DFT results

We ran r2SCAN+U on Mn3WO6 [R-3] and found that its noncollinear stabilization energy relative to the most stable collinear configuration is 0.8 meV per magnetic atom, its energy lowering due to spin noncollinearity with the structure frozen is 1.0 meV per magnetic atom, its energy gain of noncoplanar order over the lowest coplanar or collinear state is 0.0 meV per magnetic atom, its stabilization energy of the most stable spin configuration found, collinear or not, relative to the trial's own configuration is 1.5 meV per magnetic atom, its angle between the nearest non-collinear spins is 120 deg and its m_net per magnetic atom (spins free to rotate) is 0.00 μ_B.